According to r2SCAN, Pm(OH)₃ (space group P6₃/m) has an energy separation between the two highest valence bands of 0.61 eV.